DD-PBE0 gives a-In-Ga-O (In:Ga = 1:1) containing an F_i defect (mean over sites) (remark: a learned potential made the glass; not checked against measurements; a lower hop is often missed; one hop doesn't show how mobile it is) a minimum migration barrier for a single F hop in the -1 charge state of 1.01 eV. HSE06 hybrid DFT gives one H captured at an O vacancy in the amorphous phase of In2O3 (cells of 150 atoms) (mean over sites) (remark: a learned potential made the glass; not checked against measurements; in r2SCAN it would probably ionise first at most sites) a minimum one-step diffusion barrier for H hopping between metal neighbors in the +1 charge state of 1.36 eV. HSE06 hybrid DFT predicts that oxygen vacancy in amorphous InGaZnO4 (mean over 4 sites with 1 Ga + 2 Zn around the O site) (remark: a learned potential made the glass; not checked against measurements) has a minimum one-hop energy barrier for vacancy migration, charge +2 of 0.97 eV.